ordered Cs2PdTe1.5Se0.5 (C2/m), Cm order with 0% unlike pairs; PBEsol; formation energy per atom -0.84 eV per atom